First-principles data

* β-Ga<sub>2</sub>O<sub>3</sub> in C2/m, Hf<sub>Ga</sub>–N<sub>O</sub> center, in its lowest form at each charge: DFT (r2SCAN) (remark: the pair may not be bound; not checked against measurements) V<sub>rel</sub> (q = +1, E<sub>F</sub> = VBM) 9.8 Å³, V<sub>rel</sub> (q = +1, E<sub>F</sub> = CBM) 17.0 Å³
* cubic GaAs, Si<sub>Ga</sub>–Zn<sub>Ga</sub> center, in its lowest form at each charge: hybrid DFT (HSE06) defect relaxation volume for q = 0 -4.3 Å³, minimum dE_f/dε over defect orientations for biaxial tensile strain in the (001) plane, charge state 0 19 meV/%, largest (most positive or least negative) strain derivative of the formation energy among defect orientations, (001) biaxial tension, q = 0 24 meV/%, strain derivative of the defect formation energy for uniaxial stress along [110] (tensile strain positive), charge state 0, minimum over defect orientations 9 meV/%, strain derivative of the defect formation energy for uniaxial stress along [110] (tensile strain positive), charge state 0, maximum over defect orientations 12 meV/%
* theta-Al<sub>2</sub>O<sub>3</sub>, Mg<sub>Al</sub>–Mg<sub>Al</sub> center, in its lowest form at each charge: HSEsol (remark: not checked against measurements) V<sub>rel</sub> (q = +1, E<sub>F</sub> = VBM) 13.4 Å³, V<sub>rel</sub> (q = +1, E<sub>F</sub> = CBM) 20.6 Å³
* HfZrO<sub>4</sub> in Pc, Al<sub>Zr</sub>–W<sub>Hf</sub> center, an ordered alloy, in its lowest form at each charge: DFT (r2SCAN) (remark: not checked against measurements) V<sub>rel</sub> (q = +1, E<sub>F</sub> = VBM) -7.5 Å³, V<sub>rel</sub> (q = +1, E<sub>F</sub> = CBM) -5.4 Å³, ∂E^f/∂ε<sub>biax</sub>, (001) plane, tensile ε > 0, q = +1, E<sub>F</sub> = VBM 119 meV/%, formation energy change per unit tensile strain under [100] uniaxial stress, q = +1, E<sub>F</sub> at the valence band maximum -47 meV/%